Computed values

Crystal & Symmetry & System & Theory & Formation energy per atom [eV atom⁻¹] \\
\hline
Cu2HgGe0.267Sn0.733S4 & I-42m & random alloy & DFT-r2SCAN & -0.4 \\
rhombohedral Ti5C4N & R-3m, rhombohedral & - & DFT-r2SCAN & -1.2 \\
(Ni0.625Mg0.375)2GeO4 & Fd-3m, cubic & random solid solution & r²SCAN+U & -2.0 \\
o-trizirconium tetranitride & - & - & DFT-r2SCAN & -1.8 \\